DFT results

Au₂In₂S₃Te [C2, #5] by DFT-r2SCAN → VRH shear modulus G 12.40 GPa, Young's modulus (Voigt–Reuss–Hill average) 31.50 GPa, isotropic Poisson ratio (VRH) 0.270, longitudinal acoustic velocity (polycrystalline average) 2.450 km s⁻¹, polycrystalline transverse sound velocity 1.376 km s⁻¹
Pd₄Cu₃Pb [I4/mmm, #139] by PET-MAD-S 1.6 (machine-learned potential) → VRH shear modulus G 43.73 GPa, Young's modulus (Voigt–Reuss–Hill average) 118.3 GPa, elastic modulus C11 188.5 GPa, elastic modulus C12 90.15 GPa, elastic modulus C13 123.3 GPa, elastic modulus C33 159.9 GPa
Ga2Al4As5P [P3m1] by GFN1-xTB (tight binding) → VRH shear modulus G 30.38 GPa, Young's modulus (Voigt–Reuss–Hill average) 78.80 GPa, elastic modulus C11 109.1 GPa, elastic modulus C12 48.68 GPa, elastic modulus C13 33.85 GPa, elastic modulus C33 130.9 GPa
YInOSe₂ [P4/nmm, #129] by MACE-MPA-0 (machine-learned potential) → VRH shear modulus G 30.94 GPa, Young's modulus (Voigt–Reuss–Hill average) 80.50 GPa, elastic modulus C11 119.0 GPa, elastic modulus C12 38.86 GPa, elastic modulus C13 50.97 GPa, elastic modulus C33 88.67 GPa
Ca₂Co₃P [R-3m, #166] by PET-OMat-S (machine-learned potential) → VRH shear modulus G 27.07 GPa, Young's modulus (Voigt–Reuss–Hill average) 74.16 GPa, elastic modulus C11 153.8 GPa, elastic modulus C12 97.31 GPa, elastic modulus C13 61.60 GPa, elastic modulus C33 122.7 GPa
Lu₄Sc₂CoO₁₂ [P1, #1] by MACE-MPA-0 (machine-learned potential) → VRH shear modulus G 50.38 GPa, Young's modulus (Voigt–Reuss–Hill average) 135.8 GPa, isotropic Poisson ratio (VRH) 0.347, longitudinal acoustic velocity (polycrystalline average) 5.332 km s⁻¹, polycrystalline transverse sound velocity 2.579 km s⁻¹, Debye temperature from elastic constants 376.8 K
EuLi₄P₃ [P4/mmm, #123] by SevenNet-0 (machine-learned potential) → VRH shear modulus G 29.78 GPa, Young's modulus (Voigt–Reuss–Hill average) 73.06 GPa, elastic modulus C11 89.10 GPa, elastic modulus C12 16.50 GPa, elastic modulus C13 28.53 GPa, elastic modulus C33 75.68 GPa
FePd₄Co₄ [C2/m, #12] by PET-OMat-S (machine-learned potential) → VRH shear modulus G 68.74 GPa, Young's modulus (Voigt–Reuss–Hill average) 177.8 GPa, isotropic Poisson ratio (VRH) 0.293, longitudinal acoustic velocity (polycrystalline average) 4.836 km s⁻¹, polycrystalline transverse sound velocity 2.617 km s⁻¹, Debye temperature from elastic constants 368.0 K
PdSiS [Pca2₁, #29] by DFT-PBEsol → VRH shear modulus G 67.96 GPa, Young's modulus (Voigt–Reuss–Hill average) 175.1 GPa, isotropic Poisson ratio (VRH) 0.288, longitudinal acoustic velocity (polycrystalline average) 6.291 km s⁻¹, polycrystalline transverse sound velocity 3.431 km s⁻¹
NbIr₂Al₅ [I4/mmm, #139], constrained to the NbNi₂Al₅ lattice by MACE-MPA-0 (machine-learned potential) → VRH shear modulus G 116.4 GPa, Young's modulus (Voigt–Reuss–Hill average) 301.3 GPa, elastic modulus C11 368.4 GPa, elastic modulus C12 190.3 GPa, elastic modulus C13 184.5 GPa, elastic modulus C33 344.5 GPa
BaSrGe₂Se₄ [P2/m, #10], constrained to the BaSrSn₂Se₄ lattice by DFT-PBEsol → VRH shear modulus G 24.27 GPa, Young's modulus (Voigt–Reuss–Hill average) 58.74 GPa, isotropic Poisson ratio (VRH) 0.210, longitudinal acoustic velocity (polycrystalline average) 3.718 km s⁻¹, polycrystalline transverse sound velocity 2.252 km s⁻¹
CsRbCaH4 [Cmcm] by DFT-PBEsol → VRH shear modulus G 12.30 GPa, Young's modulus (Voigt–Reuss–Hill average) 30.11 GPa, isotropic Poisson ratio (VRH) 0.224, longitudinal acoustic velocity (polycrystalline average) 3.453 km s⁻¹, polycrystalline transverse sound velocity 2.059 km s⁻¹